With rVV10, we obtain for S3TaTeW [P3m1, #156] (+1% uniaxial strain along [1-100]) a wavenumber of the lowest-lying optical phonon at the Brillouin zone centre (negative if imaginary) of 21.16 cm⁻¹.